{"formula": "Zr₄N", "sg": "#64", "xc": "r2SCAN", "mean linear thermal expansion (1000 K) [ppm/K]": 5.6, "mean linear thermal expansion (1300 K) [ppm/K]": 5.6}
{"formula": "D011 NiAl₃", "xc": "r2SCAN", "mean linear thermal expansion (1000 K) [ppm/K]": 12.9, "mean linear thermal expansion (1300 K) [ppm/K]": 13.0}